Mg1 Sc2 Y3 (P4/mmm) by r2SCAN → Sc magnetic moment 0.03 Bohr magnetons, Mg magnetic moment -0.03 Bohr magnetons
Fe1 Pd3 Pt12 (P4/mmm) by r2SCAN → Fe magnetic moment 3.56 Bohr magnetons
Rb2Np2S5 (Cmce) by r2SCAN+rVV10 → Np magnetic moment 2.97 Bohr magnetons
Bi2 Sc6 V1 (P-62m) by r2SCAN → V magnetic moment -2.12 Bohr magnetons
Np1 Pu2 Rb3 S6 (C2/m) by r2SCAN+rVV10 → Np magnetic moment 3.62 Bohr magnetons, Pu magnetic moment 4.77 Bohr magnetons
F6 Hg3 Se2 V1 (C2/m) by r2SCAN+U+rVV10 → V magnetic moment 0.79 Bohr magnetons
Al1 Mg1 Sr1 (Imm2) by r2SCAN → Mg magnetic moment 0.03 Bohr magnetons
Ba2LaMg (P4mm) by r2SCAN → La magnetic moment 0.20 Bohr magnetons, Mg magnetic moment -0.08 Bohr magnetons
Al3 Ca2 Ru1 (R-3m) by r2SCAN → Ru magnetic moment 0.42 Bohr magnetons
Fe3 Mn1 O24 P6 Sb2 (P1) by r2SCAN+U → Mn magnetic moment -3.31 Bohr magnetons
Gd1 H3 Ir1 (Cmcm) by r2SCAN → Gd magnetic moment 6.89 Bohr magnetons
Br3 K4 N2 (C2/c) by r2SCAN+rVV10 → N magnetic moment 0.15 Bohr magnetons
Al1 Ba3 Fe2 O9 (P-3m1) by r2SCAN+U → Fe magnetic moment 3.54 Bohr magnetons
Cu1 Ni1 O2 (P6₃/mmc) by r2SCAN+U → Cu magnetic moment -0.24 Bohr magnetons, Ni magnetic moment 1.36 Bohr magnetons, O magnetic moment -0.08 Bohr magnetons
Br12 Pu7 Se1 (R-3) by r2SCAN+U → Se magnetic moment -0.08 Bohr magnetons
As2 La4 Sn1 (I-42d) by r2SCAN+rVV10 → La magnetic moment 0.05 Bohr magnetons
Cr1 Cs2 Pu2 Se6 (C2/m) by r2SCAN+rVV10 → Cr magnetic moment 3.00 Bohr magnetons, Pu magnetic moment 4.53 Bohr magnetons
Cs2CrU2S6 (C2/m) by r2SCAN+rVV10 → Cr magnetic moment 3.35 Bohr magnetons, U magnetic moment 2.00 Bohr magnetons
K3 Li1 Te6 U2 (C2/m) by r2SCAN+rVV10 → U magnetic moment 2.23 Bohr magnetons
Cu1 F8 K2 Pb1 (P-1) by r2SCAN → Cu magnetic moment 0.73 Bohr magnetons
Co1 Cs2 I5 (I4mm) by r2SCAN+U+rVV10 → Co magnetic moment 2.40 Bohr magnetons
SrAm2(PO4)2 (R-3m) by r2SCAN → Am magnetic moment 6.25 Bohr magnetons
Al1 La1 Mn1 Ni3 (P-6m2) by r2SCAN → La magnetic moment -0.10 Bohr magnetons, Mn magnetic moment 3.54 Bohr magnetons, Ni magnetic moment 0.33 Bohr magnetons, Al magnetic moment -0.04 Bohr magnetons
Mg1 Mn2 Na2 O6 (R-3) by r2SCAN+U → Mn magnetic moment 2.67 Bohr magnetons
Rb3Ag2PuCl9 (C2/m) by r2SCAN+U → Ag magnetic moment -0.12 Bohr magnetons, Pu magnetic moment 4.27 Bohr magnetons
Li3WF7 (R3m) by r2SCAN+U → W magnetic moment 0.95 Bohr magnetons
Tl3WBr2Cl6 (P-1) by r2SCAN+U+rVV10 → W magnetic moment 0.67 Bohr magnetons
CaUGe2O7 (C2) by r2SCAN+U → U magnetic moment 1.68 Bohr magnetons
Ba2 Cl7 Gd1 (P2₁/c) by r2SCAN+rVV10 → Gd magnetic moment 6.96 Bohr magnetons
Ce6TaO12 (R-3) by r2SCAN+U → Ce magnetic moment 0.78 Bohr magnetons
Al1 Cu3 Nb2 (P6₃/mmc) by r2SCAN → Nb magnetic moment 0.55 Bohr magnetons, Cu magnetic moment 0.07 Bohr magnetons
Li2PuF8 (C2/m) by r2SCAN → Pu magnetic moment 1.98 Bohr magnetons